Task: estimate the r2SCAN+U result for Na2NiF5 (C2/c).
Answer: calculated band gap 1.88 eV

Task: estimate the hybrid DFT (HSE06) result for Li4Sc3PuS8 (R-3m).
Answer: calculated band gap 1.65 eV

Q: What does r2SCAN+U+rVV10 give for Cd2MnI6 (P-31m)?
A: The calculated band gap is 2.65 eV.

Task: estimate the hybrid DFT (HSE06) result for K3Sr2USe6 (C2/m).
Answer: calculated band gap 2.31 eV

Q: What does r2SCAN+rVV10 give for C22H30MgN4O12 (P-1)?
A: The calculated band gap is 3.76 eV.

Q: What does hybrid DFT (HSE06) give for Li4RhIrO6 (C2)?
A: The calculated band gap is 1.12 eV.

Task: estimate the DFT (r2SCAN) result for Ti3Ta2Nb3 (Immm).
Answer: calculated band gap 0.00 eV

Task: estimate the DFT (r2SCAN) result for Au9InBi2 (P-1).
Answer: calculated band gap 0.00 eV

Q: What does hybrid DFT (HSE06) give for Eu2Tc2O7 (Fd-3m)?
A: The calculated band gap is 0.85 eV.

Q: What does DFT (r2SCAN) give for SrAuSn2 (P2_1/m)?
A: The calculated band gap is 0.00 eV.

Q: What does DFT (r2SCAN) give for Cd2PdPuO6 (C2/m)?
A: The calculated band gap is 0.87 eV.

Task: estimate the DFT (r2SCAN) result for HfRh4In3 (I4/mmm).
Answer: calculated band gap 0.00 eV

Task: estimate the DFT (r2SCAN) result for Ca3InGa3 (C2/m).
Answer: calculated band gap 0.00 eV

Q: What does hybrid DFT (HSE06) give for V3Cl8 (C2/m)?
A: The calculated band gap is 1.07 eV.

Task: estimate the hybrid DFT (HSE06) result for Pu2Br3F2 (C2/m).
Answer: calculated band gap 0.36 eV

Q: What does r2SCAN+rVV10 give for Y2PdSb2 (P6_3mc)?
A: The calculated band gap is 0.00 eV.

Q: What does hybrid DFT (HSE06) give for Ba2YAmO6 (Fm-3m)?
A: The calculated band gap is 3.29 eV.

Q: What does hybrid DFT (HSE06) give for NiPd4Se8 (R-3m)?
A: The calculated band gap is 0.00 eV.

Q: What does hybrid DFT (HSE06) give for NiB12H12 (C2/c)?
A: The calculated band gap is 3.55 eV.

Q: What does hybrid DFT (HSE06) give for MgTaTeO6 (P-31c)?
A: The calculated band gap is 0.65 eV.

Task: estimate the hybrid DFT (HSE06) result for AgBiCo2F8 (Cmmm).
Answer: calculated band gap 3.93 eV

Q: What does hybrid DFT (HSE06) give for BaVF4 (Cmcm)?
A: The calculated band gap is 3.55 eV.

Q: What does DFT (r2SCAN) give for CaCu2AlSi (Imm2)?
A: The calculated band gap is 0.00 eV.

Q: What does hybrid DFT (HSE06) give for Y2GeO4(CO3) (P-1)?
A: The calculated band gap is 6.24 eV.